DFT results

According to DFT (r2SCAN), Ge<sub>7</sub>Si<sub>5</sub> (P3m1, No. 156) has a computed widest band gap in the vicinity of the Fermi level of 0.658 eV and a computed electronic gap between occupied and empty levels of 0.658 eV. Experiment gives the (110) surface of ZnTe (F-43m) a surface energy of 0.56 J/m² ((110) face, fracture energy, fracture experiments). According to PET-OMat-S (machine-learned potential), the (110) surface of ZnTe (F-43m) (8.6 Å film) has an E<sub>surf</sub> of 0.2 J/m². According to PET-OMat-S (machine-learned potential), a (11-20)-oriented surface of In<sub>2</sub>BPSb<sub>2</sub> (P3m1, No. 156) (4.2 Å film) has an E<sub>surf</sub> of 0.3 J/m². Measurements on ZnGeP2 (I-42d) find a = 5.465 Å and a density of 4.146 g/cm³ (single crystal). According to DFT (PBE), chalcopyrite zinc germanium diphosphide has a cell length a of 5.504 Å, a c-axis length of 10.85 Å, a density of 4.038 g/cm³, an average nearest-neighbor distance ⟨d<sub>NN</sub>⟩ of 2.368 Å and a shortest interatomic distance d<sub>min</sub> of 2.363 Å. According to DFT (PBEsol), Lu<sub>2</sub>TaNbO<sub>8</sub> (P2, No. 3) has a directional harmonic mean hole mass ⟨1/m<sub>h</sub>*⟩⁻¹ of 1.721 m_0. At the PET-OMat-S (machine-learned potential) level, Sc<sub>3</sub>Al<sub>2</sub>N<sub>5</sub> (Immm, No. 71) shows a shear modulus (VRH average) of 145.9 GPa, a Young's modulus (Voigt–Reuss–Hill average) of 355.3 GPa, a Poisson's ratio (Voigt–Reuss–Hill average) of 0.218, a longitudinal acoustic velocity (polycrystalline average) of 9.867 km/s, a transverse sound velocity v<sub>t</sub> of the polycrystalline aggregate of 5.926 km/s and a Debye temperature (elastic) of 895.5 K. According to BLYP, a (010)-oriented surface of Ta<sub>2</sub>O<sub>5</sub> (tantalum(V) oxide) (Cmmm, No. 65) (6.5 Å film) has a VBM depth below vacuum of 5.1 eV. At the DFT (PBEsol) level, a neutral Ge-site vacancy (site 4 of 6) in SiGe (Cm, No. 8) (36-atom cell, Ge-rich) (remark: doubtful: it includes the strain energy of another functional's geometry) shows a formation enthalpy of 3.2 eV.